Calculated properties

Lu$_{3}$O$_{8}$ in P$\bar{6}$2m, hexagonal, with the lattice vectors of U$_{3}$O$_{8}$ by DFT-PBEsol (remark: without LO-TO splitting) → highest optical phonon frequency at Γ 486 cm-1
Mg$_{4}$Pd$_{3}$Cu in R$\bar{3}$m, rhombohedral by PET-OMat-S (machine-learned potential) (remark: without LO-TO splitting) → highest optical phonon frequency at Γ 278 cm-1
LuZrSbO$_{6}$ in P312, trigonal by SevenNet-l3i5 (machine-learned potential) (remark: without LO-TO splitting) → highest optical phonon frequency at Γ 632 cm-1
K$_{2}$PbMo$_{2}$O$_{8}$ in R$\bar{3}$m, rhombohedral by MACE-MPA-0 (machine-learned potential) (remark: without LO-TO splitting) → highest optical phonon frequency at Γ 895 cm-1
Au$_{2}$CuSn in Fm$\bar{3}$m, cubic, P = 2 GPa by DFT-PBEsol (remark: without LO-TO splitting) → highest optical phonon frequency at Γ 135 cm-1
TiBi$_{2}$RuO$_{6}$ in R3, rhombohedral by DFT (r2SCAN) (remark: without LO-TO splitting) → highest optical phonon frequency at Γ 662 cm-1
Ag$_{2}$CdGeS$_{2}$Se$_{2}$ in Fmm2, orthorhombic by MACE-MPA-0+D3(BJ) (machine-learned potential) (remark: without LO-TO splitting) → highest optical phonon frequency at Γ 332 cm-1
HfAg$_{5}$ in P4/mmm, tetragonal by MACE-MPA-0 (machine-learned potential) (remark: without LO-TO splitting) → highest optical phonon frequency at Γ 146 cm-1
ZnGa2GeO6 in P-3m1 by SevenNet-l3i5+D3(BJ) (machine-learned potential) (remark: without LO-TO splitting) → highest optical phonon frequency at Γ 767 cm-1
Sn$_{4}$PbAs$_{2}$ in P1, triclinic by PET-OMat-S (machine-learned potential) (remark: without LO-TO splitting) → highest optical phonon frequency at Γ 202 cm-1
Hf$_{2}$ZrVN$_{4}$ in Pmmm, orthorhombic by MACE-MPA-0 (machine-learned potential) (remark: without LO-TO splitting) → highest optical phonon frequency at Γ 504 cm-1
Li4UO5 in I4/m, +1.5% biaxial strain in the (001) plane by DFT-PBEsol (remark: without LO-TO splitting) → highest optical phonon frequency at Γ 695 cm-1
ZrMnPd$_{6}$ in P4/mmm, tetragonal by DFT-PBEsol (remark: without LO-TO splitting) → highest optical phonon frequency at Γ 211 cm-1
Cd4SnSe2Te3 in R-3m by PET-OMat-S (machine-learned potential) (remark: without LO-TO splitting) → highest optical phonon frequency at Γ 134 cm-1
Mn$_{2}$ZnC in R$\bar{3}$m, rhombohedral by PET-OMat-S (machine-learned potential) (remark: without LO-TO splitting) → highest optical phonon frequency at Γ 640 cm-1
Zr$_{3}$ZnIn$_{2}$ in P4/mmm, tetragonal by PET-MAD-S 1.6 (machine-learned potential) (remark: without LO-TO splitting) → highest optical phonon frequency at Γ 193 cm-1